Formula; Case; Theory; Remark; Hirshfeld moment on Na [Bohr magnetons]; Total magnetization [Bohr magnetons]
one Na atom on free-standing pristine monolayer WSe2 in the 1H phase, under 6% biaxial tension; where it lands; r²SCAN+rVV10; the spin state depends on the k-mesh; 0.00; 1